DFT results

Crystal  System  Method  Remark  Result
atomic bromine overlayer on the molybdenum (321) surface  surface cell area 1.11 nm²  optB88-vdW//rev-vdW-DF2  -  mean energy of formation per adsorbate from Br<sub>2</sub>(g) at 8.1 per nm² -2.60 eV; mean energy of formation per adsorbate from Br<sub>2</sub>(g) at 9.0 per nm² -2.42 eV; mean energy of formation per adsorbate from Br<sub>2</sub>(g) at 10.8 per nm² -2.15 eV
overlayer of (CH<sub>3</sub>)<sub>3</sub>CN on Si-terminated NbSi<sub>2</sub>(10-12)  surface cell area 1.53 nm²  RPBE//rev-vdW-DF2  not checked against measurements  mean formation energy per adsorbate at 0.7 per nm², referenced to CH<sub>4</sub>(g), NH<sub>3</sub>(g) and H<sub>2</sub>(g) 3.46 eV; mean formation energy per adsorbate at 1.3 per nm², referenced to CH<sub>4</sub>(g), NH<sub>3</sub>(g) and H<sub>2</sub>(g) 3.45 eV; mean formation energy per adsorbate at 2.0 per nm², referenced to CH<sub>4</sub>(g), NH<sub>3</sub>(g) and H<sub>2</sub>(g) 3.56 eV; mean formation energy per adsorbate at 2.6 per nm², referenced to CH<sub>4</sub>(g), NH<sub>3</sub>(g) and H<sub>2</sub>(g) 3.64 eV; mean formation energy per adsorbate at 3.3 per nm², referenced to CH<sub>4</sub>(g), NH<sub>3</sub>(g) and H<sub>2</sub>(g) 3.96 eV; mean formation energy per adsorbate at 3.9 per nm², referenced to CH<sub>4</sub>(g), NH<sub>3</sub>(g) and H<sub>2</sub>(g) 4.37 eV